Computed values

| compound | case | theory | remark | result |
|---|---|---|---|---|
| an extra N atom in amorphous Mo2C | mean over cells | r2SCAN | not checked against measurements; a saddle's energy may be too low, if the glass itself settled; a cell of the glass isn't fully settled; the settled glass's own saddles weren't calculated, which makes the barrier unsure; a learned potential made the glass | zero-point correction to the activation energy of permeation from N$_{2}$ gas 0.01 eV |
| excess helium atom in a-Ti$_{42}$Si$_{8}$N$_{50}$ | mean over cells | r2SCAN | not checked against measurements; a cell of the glass isn't fully settled; the settled glass's own saddles weren't calculated, which makes the barrier unsure; a learned potential made the glass | zero-point correction to the activation energy of permeation (from He gas) 0.08 eV |